When K2CaH2I2 (I4/mmm) is calculated with hybrid DFT (HSE06), the calculated band gap is 4.47 eV.